Calculated properties

1. B2 IrLu in Pm-3m, no. 221: GGA-PBE crystallographic density D_x 16.08 g/cm^3, energy relative to competing phases -75 meV/atom, E_coh 6.65 eV atom⁻¹, electronic DOS g(E_F) 0.36 per eV per atom
2. Ca2Mn2Ni3O12 in P-1, no. 2: r2SCAN+U maximum atomic magnetic moment μ_max 2.51 Bohr magnetons, saturation magnetization 0.00 T, min(E_non-FM) − E_FM -7 meV per magnetic atom
3. BKMn2O4 in C2, no. 5, start: HSE06: G0W0 from HSE06 HSE06+G0W0 band gap 4.71 eV, spin-conserving E_g^dir (G0W0/HSE06) 4.83 eV, spin splitting of the conduction band edge (HSE06+G0W0) 0.00 eV, exchange splitting of the valence band maximum from G0W0 on top of HSE06 0.00 eV
4. CuLuSe3Sr in Cmcm, no. 63: HSE06 theoretical bandgap energy 1.91 eV
5. C4H2S4 in P1, no. 1: rev-vdW-DF2 theoretical bandgap energy 0.68 eV
6. RuRhGaGe2 in P-4c2: HSE06 theoretical E_g (direct) 0.18 eV
7. MgCr3O6 in R3: r²SCAN theoretical bandgap energy 0.09 eV
8. Fe2Ge2Hf in I4/mmm, no. 139: r²SCAN maximum atomic magnetic moment μ_max 2.70 Bohr magnetons, saturation magnetization 0.00 T, unsigned degree of spin polarisation at E_F 0.0 %, min(E_non-FM) − E_FM -5.4 meV per magnetic atom
9. calcium bromide iodide (CaIBr) in F-43m, no. 216: r2SCAN+rVV10 theoretical bandgap energy 4.30 eV
10. HfMo2N in P4/nmm, no. 129: r²SCAN cell volume per atom 13.8 A^3/atom
11. CsF3V in P63/mmc, no. 194: PBE+U cell volume per atom 19.9 A^3/atom
12. BaCl2O2Si in P63/mmc, no. 194: r2SCAN+rVV10 crystallographic density D_x 3.02 g/cm^3, energy relative to competing phases 62 meV/atom, E_coh 5.54 eV atom⁻¹
13. As3PaRh6Sb in P-6m2, no. 187: r²SCAN net magnetization 0.00 Bohr magnetons per atom
14. As2BaPtRu in I4/mmm, no. 139: r²SCAN cell volume per atom 21.8 A^3/atom
15. EuGdRbS3 in P3m1, no. 156: GGA-PBE crystallographic density D_x 4.91 g/cm^3, energy relative to competing phases 36 meV/atom, E_coh 4.53 eV atom⁻¹
16. F7Fe2Tl in P4/mbm, no. 127: r2SCAN+U maximum atomic magnetic moment μ_max 4.04 Bohr magnetons, saturation magnetization 0.00 T, min(E_non-FM) − E_FM -121 meV per magnetic atom